[r2SCAN+rVV10] ZrO2 with the monoclinic P21/c structure, Sr acceptors on 6.25% of the cation sublattice, O-site vacancies (3.12%) providing charge compensation, zero stress, one Zr30Sr2O62 special quasirandom structure (SQS): density = 5.683 g cm⁻³, effective IR-active phonon frequency = 324 cm-1
[r2SCAN+rVV10] Mo(NMe2)4 adsorbed on bare β-Mo2N(001), undissociated, 0.69 molecules/nm² (remark: the surface is metastable, as it has a lower form): shortest adsorbate Mo–surface Mo bond length = 2.56 Å, shortest N-Mo bond length between adsorbate and surface = 2.17 Å, shortest Mo-N bond length between adsorbate and surface = 2.02 Å, largest Δr(Mo–N) upon adsorption = 0.298 Å, largest Δr(C–H) upon adsorption = -0.018 Å, largest Δr(C–N) upon adsorption = 0.015 Å
[ωB97M(2)//PBE0-D3(BJ)] gas-phase reaction Mo(iPrCp)2H2 + NH3 → Mo(iPrCp)H2(NH2) + iPrCpH (remark: not checked against measurements): heat of reaction at 298 K (ΔH, negative if exothermic) = 247.4 kJ/mol
[PBE0-D3(BJ)] gaseous SbMe2Et: dipole moment μ = 0.76 D, HOMO energy, E_HOMO = -6.34 eV, theoretical frontier orbital energy gap = 6.16 eV, ZPVE = 360.6 kJ/mol, standard entropy S° at 298 K = 398 J/(mol K), strongest infrared absorption peak, harmonic wavenumber = 3055 cm-1